Simulation summary

DFT-PBE predicts that Hg2SSe in P3m1 (remark: doubtful) has a second-order elastic constant C44 of 11.91 GPa, an isotropic Poisson ratio (VRH) of 0.365, a longitudinal wave velocity of the polycrystalline aggregate of 2.956 km s⁻¹, a transverse acoustic velocity vT in polycrystalline form of 1.362 km s⁻¹ and a θD^el of 148.9 K. SevenNet-0+D3(BJ) (machine-learned potential) predicts that rhombohedral SbNbN2Cl2 in R3m, rhombohedral has a second-order elastic constant C44 of 14.00 GPa and an isotropic Poisson ratio (VRH) of 0.402. PET-OMat-S (machine-learned potential) predicts that RhCo in P-6m2 has a second-order elastic constant C44 of 90.46 GPa. PET-MAD-S 1.6 (machine-learned potential) predicts that tetragonal AlRhRuTi in P4mm, tetragonal has a second-order elastic constant C44 of 84.66 GPa, an isotropic Poisson ratio (VRH) of 0.263, a longitudinal wave velocity of the polycrystalline aggregate of 6.222 km s⁻¹, a transverse acoustic velocity vT in polycrystalline form of 3.526 km s⁻¹ and a θD^el of 484.4 K. MEAM (force field) predicts that tetragonal Ni9Fe2Mn in P4/mmm, tetragonal has a second-order elastic constant C44 of 103.9 GPa and an isotropic Poisson ratio (VRH) of 0.296. PET-MAD-S 1.6 (machine-learned potential) gives tetragonal WNbTaC3 in I4mm, tetragonal a second-order elastic constant C44 of 78.56 GPa, an isotropic Poisson ratio (VRH) of 0.299, a longitudinal wave velocity of the polycrystalline aggregate of 5.983 km s⁻¹, a transverse acoustic velocity vT in polycrystalline form of 3.204 km s⁻¹ and a θD^el of 480.2 K. PET-OMat-S (machine-learned potential) predicts that trigonal Al2Sc3YN6 in P3m1, trigonal has a second-order elastic constant C44 of 119.8 GPa and an isotropic Poisson ratio (VRH) of 0.244. MACE-MPA-0 (machine-learned potential) gives trigonal In2PSb in P3m1, trigonal a second-order elastic constant C44 of 17.93 GPa, an isotropic Poisson ratio (VRH) of 0.326, an empirically predicted hardness HV of 2.958 GPa, a longitudinal wave velocity of the polycrystalline aggregate of 3.862 km s⁻¹, a transverse acoustic velocity vT in polycrystalline form of 1.961 km s⁻¹ and a θD^el of 207.9 K. MACE-MPA-0 (machine-learned potential) gives tetragonal In2PAs in I-42d, tetragonal a second-order elastic constant C44 of 35.98 GPa. SevenNet-0 (machine-learned potential) gives tetragonal NiCoFe in I4mm, tetragonal (remark: doubtful: it relaxed to a cell whose proportions differ from the given one's by over 8%) a second-order elastic constant C44 of 65.57 GPa. SevenNet-l3i5 (machine-learned potential) gives rhombohedral AlZnScO4 in R3m, rhombohedral a second-order elastic constant C44 of 63.86 GPa, an isotropic Poisson ratio (VRH) of 0.328, a longitudinal wave velocity of the polycrystalline aggregate of 7.864 km s⁻¹, a transverse acoustic velocity vT in polycrystalline form of 3.982 km s⁻¹ and a θD^el of 595.3 K. PBE+D3(BJ) predicts that trigonal CaCl2 (calcium dichloride) in P-3m1, trigonal has a second-order elastic constant C44 of 5.14 GPa and an isotropic Poisson ratio (VRH) of 0.268. DFT-PBEsol gives rhombohedral Cd2AsCl in R3m, rhombohedral (remark: doubtful) a second-order elastic constant C44 of 5.72 GPa, an isotropic Poisson ratio (VRH) of 0.364, a longitudinal wave velocity of the polycrystalline aggregate of 3.094 km s⁻¹, a transverse acoustic velocity vT in polycrystalline form of 1.432 km s⁻¹ and a θD^el of 157.1 K. SevenNet-0 (machine-learned potential) predicts that tetragonal Rb2FCl in P4/mbm, tetragonal has a second-order elastic constant C44 of 1.09 GPa and a Γ-point frequency of the computational cell's topmost phonon branch of 224.0 1/cm. PET-OMAD-S+D3(BJ) (machine-learned potential) predicts that TiSiC2 in P3m1 has a second-order elastic constant C44 of 46.97 GPa, an isotropic Poisson ratio (VRH) of 0.314, a longitudinal wave velocity of the polycrystalline aggregate of 9.004 km s⁻¹, a transverse acoustic velocity vT in polycrystalline form of 4.694 km s⁻¹ and a θD^el of 695.4 K. SevenNet-l3i5 (machine-learned potential) gives rhombohedral BeGeAs2 in R3m, rhombohedral a second-order elastic constant C44 of 26.14 GPa. PET-OMat-S (machine-learned potential) gives tetragonal Cu2AuAsS4 in P-42m, tetragonal a second-order elastic constant C44 of 25.76 GPa. PBE+D3(BJ) gives trigonal In2SeS in P3m1, trigonal a second-order elastic constant C44 of 10.53 GPa. PET-OMat-S (machine-learned potential) predicts that tetragonal W3MoGe4Si4 in I4mm, tetragonal has a second-order elastic constant C44 of 142.9 GPa, a Γ-point frequency of the computational cell's topmost phonon branch of 353.8 1/cm and an enthalpy of mixing ΔH_mix from the I4mm end members WGeSi and MoGeSi of -0.615 meV atom⁻¹. PET-OMAD-S (machine-learned potential) predicts that tetragonal Hf2Si2SeS in P4mm, tetragonal has a second-order elastic constant C44 of 83.95 GPa, an isotropic Poisson ratio (VRH) of 0.242, a longitudinal wave velocity of the polycrystalline aggregate of 5.224 km s⁻¹, a transverse acoustic velocity vT in polycrystalline form of 3.049 km s⁻¹ and a θD^el of 392.1 K. PET-MAD-S 1.6 (machine-learned potential) gives SnGe7Si4 in P3m1 a second-order elastic constant C44 of 34.29 GPa, an isotropic Poisson ratio (VRH) of 0.247 and an empirically predicted hardness HV of 6.227 GPa. PET-MAD-S 1.6 (machine-learned potential) gives TaRu2Al in P4/mmm a second-order elastic constant C44 of 98.05 GPa, an isotropic Poisson ratio (VRH) of 0.255, a longitudinal wave velocity of the polycrystalline aggregate of 5.594 km s⁻¹, a transverse acoustic velocity vT in polycrystalline form of 3.207 km s⁻¹ and a θD^el of 433.5 K. PET-OMAD-S (machine-learned potential) gives trigonal CrMoW2N4 in P-3m1, trigonal a second-order elastic constant C44 of 230.3 GPa and an isotropic Poisson ratio (VRH) of 0.254. SevenNet-0+D3(BJ) (machine-learned potential) predicts that InGaSSe in P-6m2 has a second-order elastic constant C44 of 7.66 GPa and an isotropic Poisson ratio (VRH) of 0.300.